When a surface Ru atom (bonded to H and 9 Ru, and to C of the adsorbate; level with the adsorbate-free surface's top heavy atom; one of 2 alike) beside intact adsorbed Pt(MeCp)Me3 on clean Ru(0001) surface (coverage 0.99 per nm²) is calculated with PBEsol ΔSCF on r²SCAN+rVV10 geometries (remark: its lab check passed, but had no case like this; partly dissociated, with a bond stretched by over 18%; at best metastable, as a reacted form is lower), the Ru 3d5/2 core-level binding energy relative to EF (calibrated against one experimental peak) is 279.76 eV and the Ru 3d5/2 core-level shift with respect to the substrate line is -0.24 eV.